Simulation summary

| Compound | Symmetry | Method | Shear modulus [GPa] | Young's modulus [GPa] | Poisson ratio | Density [g/cm³] | Hydrostatic bulk modulus [GPa] | Universal anisotropy index | experiment |
|---|---|---|---|---|---|---|---|---|---|
| orthorhombic TbCrO3 | - | r²SCAN+U | 106 | 271 | 0.28 | 7.81 | 209 | 0.16 | - |
| SrZn2Al4 | Cmmm | r²SCAN | 31.1 | 80.8 | 0.30 | 4.04 | 66.2 | 1.5 | - |
| Mn2Pd6Sb | C2/m | r²SCAN | 41.9 | 115 | 0.37 | 10.3 | 145 | 1.5 | - |
| Zn2InGa2 | I4/mmm | r²SCAN | 25.5 | 67.0 | 0.31 | 6.85 | 59.1 | 1.2 | - |
| Zr6CoAl2 | P-62m | r²SCAN | 57.8 | 148 | 0.28 | 6.04 | 110 | 0.00 | density = 6.08 g/cm³ (β1-K2UF6 type, X-ray density, X-ray powder diffraction) |
| double perovskite Ba2YbRuO6 | - | r²SCAN | 87.8 | 221 | 0.26 | 7.51 | 151 | 0.18 | - |
| Pu2C3 | I-43d | r²SCAN | 79.5 | 194 | 0.22 | 12.2 | 115 | 0.01 | density = 12.7 g/cm³ (body-centred cubic) |
| La6AuSn2 | P-62m | r²SCAN | 17.1 | 45.7 | 0.34 | 7.06 | 46.7 | 0.47 | - |
| Ca2AgSn | P4/mmm | r²SCAN | 25.3 | 63.5 | 0.25 | 4.79 | 43.1 | 0.66 | - |
| Na2Ca3Al2F14 | I213 | r²SCAN | 29.2 | 75.9 | 0.30 | 3.04 | 62.4 | 0.09 | density = 2.974 g/cm³ (verneite, from unit cell and empirical formula of natural sample, X-ray density) |
| LaCuPO | P4/nmm | r²SCAN | 49.1 | 125 | 0.27 | 6.06 | 89.2 | 0.49 | - |
| C2H6K3O8P | P-1 | r²SCAN+rVV10 | 13.0 | 34.1 | 0.32 | 2.14 | 29.5 | 1.5 | - |
| Ir2Ga | P2/m | r²SCAN | 125 | 326 | 0.31 | 17.9 | 284 | 0.24 | - |
| MgPd4P2 | Cmmm | r²SCAN | 31.7 | 88.6 | 0.40 | 7.85 | 141 | 2.5 | - |
| LaMgAl | P-62m | r²SCAN | 34.7 | 84.2 | 0.21 | 3.92 | 48.7 | 0.48 | - |
| Ag3MnF8 | R-3 | r²SCAN+U | 13.0 | 36.6 | 0.41 | 5.45 | 63.7 | 3.0 | - |